First-principles data

Within r²SCAN+rVV10, the etch step *Ir + *F → IrF(g) (the Ir is an adatom, and takes F from the terrace) on Ir(111) with a terrace F density of 1.0 per nm² (1.02 nm² cell) (remark: the saddle may be that of another motion) is found to have an iridium-fluorine distance in the transition-state geometry, for the bond that forms of 3.65 Å, a r(Ir-F) at the TS, bond broken of 2.14 Å and a lower bound on the barrier's imaginary frequency along the reaction coordinate at the transition state of 66 1/cm.